{"compound": "ordered Ge₀.₂Si₀.₈C", "space_group": "Cm", "system": "V_C× (site 3 of 5), 30-atom cell", "method": "PBE+D3(BJ)", "calculated widest band gap in the vicinity of the Fermi level [eV]": 1.176, "calculated ε(lowest unoccupied) − ε(highest occupied) [eV]": 0.000}
{"compound": "PtSnS (platinum tin sulfide)", "space_group": "P2₁3", "method": "GGA-PBEsol", "unit-cell parameter a [angstrom]": 6.110}
{"compound": "BiBr₃ (bismuth bromide)", "space_group": "C2/m", "method": "PBE+D4", "calculated VBM–CBM gap [eV]": 2.68}
{"compound": "S1 Se3 Ta1 W1", "space_group": "P3m1", "system": "Se_W×, 24-atom cell, from the pure elements", "method": "r2SCAN+D3(BJ)", "defect formation enthalpy ΔHf [eV]": 4.87}